Calculated properties

compound & system & theory & remark & result \\
\hline
pristine W(110) & reaction MoF6 → MoF5* + F* at a full inhibitor layer of acetylacetone (enol) (bound by Hacac → C5H7O2* + ½ H2; 2.7 per nm²), less one molecule per cell,, in-plane cell area 1.48 nm² & optB88-vdW//r²SCAN+rVV10 & not checked against measurements & final-state energy with products adsorbed, relative to reactants at infinite separation -4.19 eV \\
the reaction SiHCl3* → SiHCl2* + Cl* on Si-terminated TiSi(210) (axes b < c < a) & - & r²SCAN+rVV10//rev-vdW-DF2 & not checked against measurements & Δ$_r$E for separately adsorbed species -0.57 eV \\
amorphous SiBCN with 8% H (modelled as Si28B24N54C8H10) & reaction B-C + H2 → B-H + H-C of one molecule with one B-C bond, lowest found in a search over such bonds & rev-vdW-DF2 on r²SCAN+rVV10 geometries & the same calculation in r2SCAN+rVV10 missed its lab check on reaction energies; the glass is a bond-switching model; this glass's gap and easiest reactions may be those of defects; the attacked bond doesn't fully break & energy change on reaction, starting from the free gas and the gas-free glass (negative when favoured) -1.32 eV \\
hydrogenated amorphous silicon, with 10% H (modelled as H12Si108) & reaction Si-H + H2O → Si-OH + H2 of one molecule with one Si-H bond, at one 1.49 Å bond picked as typical, with the attacked Si bonded to H at 1.49, H at 1.49, Si at 2.34 and Si at 2.36 Å, and the leaving H to 1 Si & rev-vdW-DF2 on r²SCAN+rVV10 geometries & the same calculation in r2SCAN+rVV10 missed its lab check on reaction energies; a learned potential made the glass; some cells of the glass have a lower form & reaction energy E$_{rxn}$ (w.r.t. the isolated molecule and bare glass, by-product outgassed, negative if downhill) -0.55 eV \\
elementary step CH$_2$N* → HCN* + H* at the Co/Si-terminated (100) surface of CoSi & - & optB88-vdW//rev-vdW-DF2 & not checked against measurements & Δ$_r$E for separately adsorbed species 0.56 eV \\
pristine Mo(110) & reaction MoO2Br2 → MoO2Br* + Br* at a full inhibitor layer of acetic acid (bound by AcOH → C2H3O* + O* + ½ H2; 3.9 per nm²), in-plane cell area 1.54 nm² & rev-vdW-DF2//r²SCAN+rVV10 & not checked against measurements & final-state energy with products adsorbed, relative to reactants at infinite separation -1.89 eV \\
methyl-terminated OSG (SiCOH) with Me/Si ≈ 0.33 (Si$_{30}$C$_{10}$O$_{55}$H$_{30}$ cell) & reaction Si-O + NH3 → Si-NH2 + H-O of one molecule with one Si-O bond, at one 1.63 Å bond selected for a low product energy, attacked Si coordinated by 3 O and 1 C, leaving O by 2 Si, Si–O–Si angle 151° & PBE0-D3(BJ) on r²SCAN+rVV10 geometries & the same calculation in r2SCAN+rVV10 missed its lab check on reaction energies; the glass is a bond-switching model & energy change on reaction, starting from the free gas and the gas-free glass (negative when favoured) -0.25 eV \\
CH$_2$CHCC* → CHCHCC* + H* on the Mo/N-terminated β-Mo$_2$N(001) surface & - & r²SCAN+rVV10//rev-vdW-DF2 & not checked against measurements; the program warned about an electronic state & Δ$_r$E for separately adsorbed species 0.07 eV \\
the reaction Ru(C2H5)F4* + H* → RuF4* + C2H6* on Ru(0001) & - & optB88-vdW//rev-vdW-DF2 & this method puts whole depositions too far uphill & Δ$_r$E for separately adsorbed species 0.00 eV \\
Al(N(CH$_3$)$_2$)2(ad) → Al(N(CH$_3$)$_2$)(ad) + N(CH$_3$)$_2$(ad) on RhAl(110) (Al/Rh-terminated) & - & r²SCAN+rVV10//rev-vdW-DF2 & this method puts whole depositions too far uphill & Δ$_r$E for separately adsorbed species 0.31 eV \\
amorphous SiO2 with 4.1 OH per nm² & reaction O-H* + O-Ru(EtCp)* → (O)2Ru* + EtCpH (later ligand exchange; following O-H* + Ru(EtCp)(dmpd) → O-Ru(EtCp)* + Hdmpd; the grafted Ru is bonded to one O and one OH of the surface; dmpd = 2,4-dimethylpentadienyl), 1.45 nm² cell & HSE06-D3(BJ)//r²SCAN+rVV10 & not checked against measurements; may be largely strain; one patch of a glass that a learned potential made & reaction energy to the separated products 4.06 eV; reaction energy ΔE before by-product desorption, products adsorbed 0.89 eV; energy required to desorb the gaseous product 3.17 eV \\
amorphous In2O3 & reaction In-O + HF → In-F + H-O of one molecule with one In-O bond, at one 2.24 Å bond picked for a low transition state, with the attacked In bonded to 5 O, and the leaving O to 4 In at angles of 97°, 101° and 135° to the bond & PBE0-D3(BJ) on r²SCAN+rVV10 geometries & the same calculation in r2SCAN+rVV10 missed its lab check on reaction energies; a learned potential made the glass; other bonds change too; the search is unsure in glasses with a metal; the molecule falls apart with no barrier & energy change on reaction, starting from the free gas and the gas-free glass (negative when favoured) -0.76 eV \\
AlN (amorphous) & reaction Al-N + H2 → Al-H + H-N of one molecule with one Al-N bond, one scissile bond of 2.04 Å picked for a low-energy TS, attacked Al centre bearing 4 N, departing N bearing 4 Al at 87°, 114° and 116° to the scissile bond & rev-vdW-DF2 on r²SCAN+rVV10 geometries & the same calculation in r2SCAN+rVV10 missed its lab check on reaction energies; a learned potential made the glass; the search is unsure in glasses with a metal & energy change on reaction, starting from the free gas and the gas-free glass (negative when favoured) 0.37 eV \\
Si(CH$_3$)$_2$(CHCH$_2$)* → Si(CH$_3$)$_2$* + CH$_2$CH* on Al-terminated θ-CuAl$_2$(001) & - & RPBE//rev-vdW-DF2 & not checked against measurements & Δ$_r$E for separately adsorbed species -0.34 eV \\
Si(001)-(2×1) with no spectator adsorbates around the reaction site & reaction SiH3* → SiH2* + H* (decomposition of an adsorbed fragment; the group's H moves to a surface Si atom that is bonded to its site, and its Si atom bonds to a surface Si atom that is bonded to its site) at neighbouring atoms of two dimers in one row (Si-SiH3 and Si-H), in-plane supercell area 2.36 nm² & RPBE//r²SCAN+rVV10 & not checked against measurements & reaction energy to the product at the most stable site found -0.85 eV \\
glassy ZrO2 & reaction Zr-O + H2 → Zr-H + H-O of one molecule with one Zr-O bond, single site chosen for a low-energy product: bond length 2.16 Å, Zr under attack bound to 6 O, departing O bound to 3 Zr with angles of 101° and 102° to that bond & r²SCAN on r²SCAN+rVV10 geometries & the same calculation in r2SCAN+rVV10 missed its lab check on reaction energies; a learned potential made the glass; other bonds change too; the search is unsure in glasses with a metal; the attacked bond doesn't fully break; includes a lasting rearrangement of the glass & energy change on reaction, starting from the free gas and the gas-free glass (negative when favoured) 0.52 eV \\
*SiH$_2$I$_2$ → *SiHI$_2$ + *H on CoSi$_2$(111) (Si-terminated) & - & optB88-vdW//rev-vdW-DF2 & not checked against measurements & Δ$_r$E for separately adsorbed species -1.00 eV \\
surface reaction CH$_3$C(a) → CH$_2$C(a) + H(a) on the Si termination of hexagonal MoSi$_2$(10$\bar{1}$1) & - & optB88-vdW//rev-vdW-DF2 & not checked against measurements & Δ$_r$E for separately adsorbed species -0.18 eV \\
silicon-rich hydrogenated amorphous silicon nitride (SiN:H) with 13% H (modelled as Si52N56H16) & reaction Si-N + H2 → Si-H + H-N of one molecule with one Si-N bond, at one 1.71 Å bond picked as typical, with the attacked Si bonded to 4 N, and the leaving N to 3 Si at angles of 105° and 117° to the bond & r²SCAN+rVV10 & this method missed its lab check on reaction energies; the glass is a bond-switching model; the attacked bond doesn't fully break & energy change on reaction, starting from the free gas and the gas-free glass (negative when favoured) 1.12 eV \\
amorphous HfO2 & reaction Hf-O + HBr → Hf-Br + H-O of one molecule with one Hf-O bond, at one 2.17 Å bond picked for a low transition state, with the attacked Hf bonded to 7 O, and the leaving O to 4 Hf at angles of 101°, 106° and 130° to the bond & PBE0-D3(BJ) on r²SCAN+rVV10 geometries & the same calculation in r2SCAN+rVV10 missed its lab check on reaction energies; a learned potential made the glass; other bonds change too; the search is unsure in glasses with a metal; the molecule splits at another bond first; the attacked bond doesn't fully break & energy change on reaction, starting from the free gas and the gas-free glass (negative when favoured) 0.91 eV \\
the reaction Ir(EtCp)(cod)* → Ir(cod)* + (EtCp)* on Si-terminated IrSi(011) (axes b < a < c) & cod: 1,5-cyclooctadiene & optB88-vdW//rev-vdW-DF2 & this method puts whole depositions too far uphill & Δ$_r$E for separately adsorbed species -1.94 eV \\
a-Ta$_2$O$_5$ surface, OH coverage 4.7 nm⁻² & reaction O-H* + AlMe2Cl → O-AlMeCl* + CH4 (first ligand exchange), in-plane supercell area 1.27 nm² & r²SCAN+rVV10 & not checked against measurements; one patch of a glass that a learned potential made & E(separated products) − E(separated reactants) -3.04 eV; reaction energy at the most stable site found, from separated reactants to separated products -3.46 eV; pre-desorption reaction energy, from separated reactants to adsorbed products -2.34 eV \\
amorphous WO$_3$ slab with a surface OH density of 4.1 per nm², modeling the native oxide on tungsten & reaction hexyne → C6H9* + H* (by C-H scission; hexyne = 3-hexyne), in-plane cell area 1.46 nm² & rev-vdW-DF2//r²SCAN+rVV10 & not checked against measurements; one patch of a glass that a learned potential made & final-state energy with products adsorbed, relative to reactants at infinite separation 0.59 eV \\
the reaction RhF3* → RhF2* + F* on Rh(111) & - & optB88-vdW//rev-vdW-DF2 & this method puts whole depositions too far uphill & Δ$_r$E for separately adsorbed species -0.08 eV \\